Calculated properties

rev-vdW-DF2 predicts that the elementary step HF(ads) + O(ads) → OH(ads) + F(ads) on Mo(111) has a F-H bond length in the transition state (breaking bond) of 0.95 Å, a H···O distance in the TS geometry (bond making) of 2.31 Å, a magnitude of the imaginary frequency at the transition state in the rigid-slab approximation of 277 1/cm, a net QTAIM charge on the adsorbate in the transition state of -1.19 e and a zero-point energy correction to the forward activation energy of 0.02 eV.